1. WRhPd6 (space group P4/mmm): DFT (r2SCAN) theoretical energy gap 0.00 eV
2. ordered BeHg0.5Zn0.5Te0.5Se1.5 (space group Cm): hybrid DFT (HSE06) theoretical energy gap 1.48 eV
3. Au2Al2GeO6 (space group C2/m): SOGGA11-X theoretical energy gap 3.80 eV
4. C6H12Se2 (space group P-1): GW (G₀W₀@r2SCAN) theoretical energy gap 4.10 eV
5. TlMnF3 (space group Pm-3m): EV93 theoretical energy gap 2.54 eV
6. Sn6S5 (space group C2/m), on the lattice of Pb6S5: hybrid DFT (HSE06) theoretical energy gap 0.00 eV
7. ZrAuSn (space group P-6m2): WC theoretical energy gap 0.00 eV
8. RbHg2ScTe4 (space group I222), under +0.75% shear between [010] and [100]: hybrid DFT (HSE06) theoretical energy gap 2.06 eV
9. Sr2SnO2S2 (space group C2/m): hybrid DFT (HSE06) theoretical energy gap 3.46 eV
10. C16H12O2Se9 (space group P-1), on the lattice of C16H12O2S9: DD-PBE0 theoretical energy gap 2.11 eV
11. MgCd3Zn2Te6 (space group P3m1): DSH theoretical energy gap 2.10 eV
12. CuCd2GaTe4 (space group Pmn21): M11 theoretical energy gap 5.71 eV